A Ga atom (bonded to 4 O; to 5 O without the defect; 3.78 Å from the defect) at an O vacancy holding one H (charge -1; as H on metal; the missing O was bonded to 1 Ga and 2 Zn; nearest metals Ga at 1.8 Å, Zn at 2.1 Å, In at 2.5 Å, Zn at 3.0 Å and Zn at 3.4 Å) in amorphous-phase InGaZnO4 was studied in r²SCAN (remark: not checked against measurements; a learned potential made the glass; metals trap two of the electrons, and in HSE06 such forms are almost never as stable as charge +1; includes a lasting rearrangement of the glass; without the cell's charged background, about 0.2 eV higher per unit of positive charge; with the core hole its sign may differ), where its ΔE_B(Ga 1s, initial state) with respect to the pristine-film Ga average equals 0.23 eV and its initial-state contribution to the Ga 1s binding energy shift, referenced to the same atom with no defect present equals 0.11 eV.